Calculated properties

With PET-OMAD-S (machine-learned potential), we obtain for PbSiGe₂ in Pmm2 ([100] axis strained uniaxially by +3%) an energy relative to the unstrained structure of 4.900 meV/atom and a σ (uniaxial, tension positive) of 2.058 GPa.
With LDA, we obtain for Pb3S2Se in P-3m1 (+1.6% biaxial strain in the (0001) plane) an energy relative to the unstrained structure of 3.186 meV/atom and an average in-plane normal stress (+ tensile, − compressive) of 1.271 GPa.
Calculations on zircon-type ZrSiO₄ ([110] axis strained uniaxially by -4.5%) with PBE yield an energy relative to the unstrained structure of 10.88 meV/atom and a σ (uniaxial, tension positive) of -6.665 GPa.
With PW91, we obtain for ordered Ga₀.₅Al₀.₅N in P3m1 ((0001) biaxial strain, ε = +1%) (remark: doubtful: it includes the strain energy of another functional's geometry) an energy relative to the unstrained structure of -6.232 meV/atom.
Calculations on ordered Hg₀.₂₅Zn₀.₇₅S in P3m1 ((0001) biaxial strain, ε = -0.75%) with PET-OMat-S (machine-learned potential) yield an energy relative to the unstrained structure of 0.907 meV/atom and an average in-plane normal stress (+ tensile, − compressive) of -0.906 GPa.
With revPBE+D3(BJ), we obtain for PbCdI₄ in P3m1 ((0001) biaxial strain, ε = +1.2%) an energy relative to the unstrained structure of 1.161 meV/atom and an average in-plane normal stress (+ tensile, − compressive) of 0.428 GPa.
With SevenNet-l3i5 (machine-learned potential), we obtain for rock-salt aluminium nitride ([111] axis strained uniaxially by +2%) an energy relative to the unstrained structure of 6.240 meV/atom and a σ (uniaxial, tension positive) of 11.88 GPa.
Calculations on BaSrHf₂O₆ in P4/mmm (sheared by +4.5% between the [110] and [001] axes) with SevenNet-l3i5 (machine-learned potential) yield an energy relative to the unstrained structure of 7.565 meV/atom and a shear stress σ_s of 3.719 GPa.
With PET-OMat-S+D3(BJ) (machine-learned potential), we obtain for 1T-hafnium(IV) selenide (+1% (0001) biaxial strain, out-of-plane dimension fixed) an energy relative to the unstrained structure of 2.316 meV/atom and an average in-plane normal stress (+ tensile, − compressive) of 1.465 GPa.
Calculations on ordered Sn₀.₇₅Si₀.₂₅O₂ in P2 ([100] axis strained uniaxially by +2%) with PET-OMat-S (machine-learned potential) yield an energy relative to the unstrained structure of 2.474 meV/atom and a σ (uniaxial, tension positive) of 3.645 GPa.
Calculations on Ta2O5 in Pmmn (+1.5% uniaxial strain along [010]) with PBE yield an energy relative to the unstrained structure of 2.202 meV/atom.
Calculations on InAlGa₂N₃P in Pm ((001) biaxial strain, ε = -2%) with LDA yield an energy relative to the unstrained structure of 9.906 meV/atom and an average in-plane normal stress (+ tensile, − compressive) of -5.805 GPa.
Calculations on ordered W₀.₅Mo₀.₅ in Cmme ((010) biaxial strain, ε = -2%) with EAM (force field) yield an energy relative to the unstrained structure of 21.49 meV/atom and an average in-plane normal stress (+ tensile, − compressive) of -11.31 GPa.
Calculations on TaNbSb₂O₁₀ in Pm ((001) biaxial strain, ε = -2.4%) with PBEsol yield an energy relative to the unstrained structure of 10.79 meV/atom and an average in-plane normal stress (+ tensile, − compressive) of -4.633 GPa.
Calculations on Fe₅Co₂Ni₃ in P4/mmm (sheared by +3.38% between the [001] and [110] axes) with EAM (force field) yield an energy relative to the unstrained structure of 3.962 meV/atom and a shear stress σ_s of 3.319 GPa.
Calculations on SnSi₅Ge₆ in Pm (+1.6% strain along the [100] axis, no transverse cell relaxation) with GFN1-xTB (tight binding) yield an energy relative to the unstrained structure of 2.325 meV/atom and a σ (uniaxial, tension positive) of 1.921 GPa.
Calculations on zinc-blende CdTe in F-43m (-1% biaxial strain in the (110) plane) with PBE yield an energy relative to the unstrained structure of 1.426 meV/atom and an average in-plane normal stress (+ tensile, − compressive) of -0.628 GPa.
With PBEsol, we obtain for InGaAsSb in Cm (+3% biaxial strain in the (010) plane, other dimensions held) an energy relative to the unstrained structure of 19.51 meV/atom and an average in-plane normal stress (+ tensile, − compressive) of 3.356 GPa.
Calculations on GST-124 (GeSb₂Te₄) in R-3m ((0001) biaxial strain, ε = +1%) with PBEsol yield an energy relative to the unstrained structure of 1.256 meV/atom and an average in-plane normal stress (+ tensile, − compressive) of 0.601 GPa.
With MACE-MPA-0 (machine-learned potential), we obtain for spinel CdGa2O4 in Fd-3m (-1% biaxial strain in the (001) plane) an energy relative to the unstrained structure of 0.927 meV/atom and an average in-plane normal stress (+ tensile, − compressive) of -1.244 GPa.
With r2SCAN, we obtain for a two-dimensional (2D) nanosheet of SnSb₂Te₄ (biaxial in-plane strain ε = +3%) an energy relative to the unstrained structure of 13.23 meV/atom and a mean in-plane 2D stress (positive = tensile) of 2.887 N/m.
With SevenNet-0 (machine-learned potential), we obtain for FeCo₂ in C2/m ((001) biaxial strain, ε = +1.5%) an energy relative to the unstrained structure of 0.682 meV/atom and an average in-plane normal stress (+ tensile, − compressive) of 0.292 GPa.
With GFN1-xTB (tight binding), we obtain for wurtzite beryllium telluride ((0001) biaxial strain, ε = +1.5%) an energy relative to the unstrained structure of 6.298 meV/atom and an average in-plane normal stress (+ tensile, − compressive) of 3.062 GPa.
With PET-OMat-S (machine-learned potential), we obtain for ordered ZnS₀.₅Se₀.₅ in P3m1 ((0001) biaxial strain, ε = -1.5%) an energy relative to the unstrained structure of 4.012 meV/atom and an average in-plane normal stress (+ tensile, − compressive) of -2.006 GPa.